At the HSE06 level, the SnV₂O₆(112̄0) surface (P3̄1m, trigonal) (t_film = 4.9 Å) (remark: doubtful: this k-mesh is coarse for a metal) shows a conduction band minimum below the vacuum level of 4.85 eV.

According to CAM-B3LYP, Ti substituting for Ga (site 2 of 2) in β-Ga2Se3 (Cc) (1 in 12) (remark: doubtful) has a calculated largest gap near EF of 4.763 eV. Experiment gives undoped Ga2Se3 (β, Cc) a band gap of 1.98 eV (300 K, indirect, optical absorption).

According to HSE03, the Ag₂Ca₃Ba₂(110) surface (C2/m, monoclinic) (t_film = 8.4 Å) (remark: doubtful: it includes the strain energy of another functional's geometry) has a surface energy σ of 0.46 J/m2.

At the HSE06 level, P substituting for N (site 1 of 4) in Al2B5N7 (C2) (7.14% P) shows a lattice parameter along the a axis of 8.735 Å, a b-axis length of 3.910 Å, a c-axis lattice parameter of 6.108 Å, an average nearest-neighbor distance at the 4-coordinate dopant site of 1.862 Å and a relative change in mean atomic volume of 5.481 %.

According to PET-OMat-S (machine-learned potential), the (110) surface of CsRbTe3 (Cmc21) (13.7 Å film) has a surface energy σ of 0.10 J/m2.

According to LDA, Y₆SiC₂I₆ (C2/m, monoclinic) has an excess enthalpy over a mechanical mixture of R3̄m Y₂CI₂ and R3̄m Y₂SiI₂ of 25.62 meV/atom.

At the r2SCAN level, Zn₄Rh₅Mg (P4/mmm, tetragonal) (remark: doubtful: the average over energy may be far from the value at the Fermi level itself, and can even change the other way) shows a DOS within ~0.4 eV of EF of 0.719 states/eV per atom.

According to PBEsol, an In_Nb center in L12 Ru₃Nb (Pm3̄m, cubic) (1 of 8 replaced) (remark: doubtful) has a substitutional energy of 2.06 eV.

According to HSE06, CdBaOPo (P6₃mc, hexagonal) has a volume per atom of 29.7 Å³/atom.

At the PBEsol level, a neutral V_O center (site 6 of 6) in MnRbO₂ (P1̄, triclinic) (cell size N_atoms = 24) (remark: not the ground state; doubtful: the run may have ended in a false, metastable or unconverged electronic or spin state) shows a calculated largest gap near EF of 0.250 eV and a calculated highest occupied to lowest unoccupied eigenvalue gap of 0.250 eV.

According to LDA, a neutral V_Br center in KIBr₂ (R3̄m, rhombohedral) (cell size N_atoms = 28) has a M_tot per cell of 1 Bohr magnetons and a max. atomic spin moment ms of 0.568 Bohr magnetons.

At the LDA level, Ti substituting for Sb in SnSb2Te4 (R-3m) (1 in 8) (remark: doubtful: it includes the strain energy of another functional's geometry) shows a substitutional energy of -0.76 eV.